First-principles data

Experimentally, P4S4 (phase not stated) has a formation enthalpy of -170.5 kJ/mol (298 K). Within HSE06+D3, P1 S1 (space group C2/m, No. 12) is found to have an E$_{f}$ of -0.09 eV/atom.

As2 Ga2 Mg1 S4 (space group P$\bar{3}$m1, No. 164) (temperature: 300) was studied in Boltzmann equation in r²SCAN+rVV10, where its directionally averaged lattice thermal conductivity κ$_{L}$ at 300 K from the r2SCAN phonon BTE equals 19.79 W/m·K, its worst-direction phonon thermal conductivity k$_{ph}$ at 300 K (Boltzmann transport, r2SCAN) equals 0.85 W/m·K, its ratio of the largest to the smallest principal lattice thermal conductivity at 300 K in r2SCAN with van der Waals interactions equals 34.5, its mean relative phonon linewidth at 300 K (dispersion-corrected r2SCAN) equals 0.8 % and its fraction of the phonon thermal conductivity carried by interband tunneling at 300 K (r2SCAN BTE) equals 1 %.

Within r2SCAN, Cr4 N5 Ta1 (space group P$\bar{6}$m2, No. 187) is found to have a cell volume per atom of 9.3 Å^3/atom.

TiW2C3 (space group R3m) was studied in PBEsol, where its electron-phonon resistivity at 300 K equals 29.9 uOhm cm.